DFT results

| Formula | Space group | Theory | Calculated least direct gap [eV] | Calculated band gap with spin-orbit coupling [eV] |
|---|---|---|---|---|
| LaVON2 | P1 | HSE06 hybrid DFT | 1.88 | 1.84 |